DFT results

DFT (r2SCAN) predicts that Pd4HgZn2Sn in P4/mmm has a calculated density of 11.45 g/cm^3, a ΔE vs. competing phases of 89 meV/atom, a cohesion energy of 3.29 eV per atom and an electronic density of states at the Fermi level N(EF) of 0.44 per eV per atom.

DFT (r2SCAN) gives Cs2CoS3 in C2/m a calculated density of 3.52 g/cm^3, a ΔE vs. competing phases of 55 meV/atom and a cohesion energy of 3.39 eV per atom.

DFT (PBE) predicts that TiRe2Si in Fm-3m has a calculated density of 13.12 g/cm^3, a ΔE vs. competing phases of 254 meV/atom, a cohesion energy of 6.67 eV per atom and an electronic density of states at the Fermi level N(EF) of 0.77 per eV per atom.

r2SCAN+U gives RbMo2F7 in Fm-3m a calculated density of 4.82 g/cm^3 and a ΔE vs. competing phases of 291 meV/atom.

When AlSeI (P21/m) is measured, the density is 3.3 g/cm³ (monoclinic). r2SCAN+rVV10 predicts that AlSeI in P21/m has a calculated density of 3.97 g/cm^3, a ΔE vs. competing phases of 32 meV/atom and a cohesion energy of 3.51 eV per atom.

DFT (PBE) predicts that CaCrO3 in Pnma has a calculated density of 4.38 g/cm^3, a cohesion energy of 5.48 eV per atom and an electronic density of states at the Fermi level N(EF) of 0.61 per eV per atom.

DFT (r2SCAN) gives RbTaF6 in P63/mmc a calculated density of 3.00 g/cm^3, a ΔE vs. competing phases of 27 meV/atom and a cohesion energy of 5.21 eV per atom.

DFT (r2SCAN) gives Fe3CoP2 in Pmc21 a calculated density of 7.29 g/cm^3, a ΔE vs. competing phases of 4 meV/atom, a cohesion energy of 4.62 eV per atom and an electronic density of states at the Fermi level N(EF) of 0.32 per eV per atom.

Experiment gives PtI4 (phase not stated) a density of 6.06 g/cm³ (298 K) and a cohesive energy of 2.22 eV per atom (heats of formation). r2SCAN+rVV10 predicts that PtI4 in Fdd2 has a calculated density of 6.97 g/cm^3, a cohesion energy of 2.44 eV per atom and an electronic density of states at the Fermi level N(EF) of 0.776 per eV per atom.

In experiments on TlCdF3 (perovskite (cubic), Pm-3m), the density is 7.309 g/cm³ (298 K, X-ray). DFT (r2SCAN) predicts that TlCdF3 in Amm2 has a calculated density of 7.21 g/cm^3, a ΔE vs. competing phases of 6 meV/atom and a cohesion energy of 3.41 eV per atom.

r2SCAN+rVV10 predicts that Li3RuO4 in P2/c has a calculated density of 4.41 g/cm^3 and a cohesion energy of 4.71 eV per atom.

In experiments on Sr2Bi (I4/mmm), the density is 5.75 g/cm³ (La2Sb type, X-ray diffraction). DFT (r2SCAN) gives Sr2Bi in I4/mmm a calculated density of 5.38 g/cm^3, a ΔE vs. competing phases of 24 meV/atom, a cohesion energy of 2.90 eV per atom and an electronic density of states at the Fermi level N(EF) of 0.30 per eV per atom.

HSE06+D3 gives Ta2CS2 in R-3m a calculated density of 9.83 g/cm^3.

DFT (r2SCAN) predicts that HfAuAl in R3m has a calculated density of 11.57 g/cm^3, a cohesion energy of 5.04 eV per atom and an electronic density of states at the Fermi level N(EF) of 0.12 per eV per atom.

r2SCAN+rVV10 gives AgBiCl4 in I41/a a calculated density of 5.06 g/cm^3 and a cohesion energy of 2.84 eV per atom.

DFT (r2SCAN) predicts that SiBPO6 in P1 has a calculated density of 2.92 g/cm^3, a ΔE vs. competing phases of 49 meV/atom and a cohesion energy of 6.09 eV per atom.